First-principles data

amorphous SiO2 with 4.1 OH per nm², band of the O-H stretch of hydrogen-bonded OH bonded to Si (the lower in wavenumber of 2 such; one mode per cell) at the reacting site before the step O-H* + Si(nPr)(OMe)3 → O-Si(OMe)3* + C3H8, 1.5 nm² cell; PBEsol (remark: such values missed their lab check in r2SCAN+rVV10; one small patch, and a learned potential made the glass); wave number (harmonic) 3166 cm^-1